r2SCAN+rVV10 gives a freestanding ZrO$_{2}$ membrane with (100) faces and 6 cation layers, derived from the polar oIII polymorph (Pca2_1) (polar axis ∥ c, uncapped, 1×2 cell, Zr-site Dy doping in the surface cation plane, 2 Dy and 1 O vacancy per 51 Å²) (remark: not checked against measurements; the doped film is only metastable) a mean effective coordination number of Dy of 4.5, a mean bond length of Dy of 2.192 Å, a mean Bader charge of Dy of 2.08 e, a shortest distance from Dy to Dy of 3.80 Å, a shortest distance from Dy to O vacancy of 2.43 Å and a mean change in the bond vectors far from the dopants of 0.02 Å.